Computed values

Calculations on fcc Cu [111]-tilt asymmetric GB ($\bar{5}$ 9 $\bar{4}$)/($\bar{1}$8 7 11) (56.4°) with RPBE (remark: not checked against measurements; a lower structure may exist; sensitive to the k-points; may depend on the cell's size) yield a grain boundary energy of 0.69 J/m².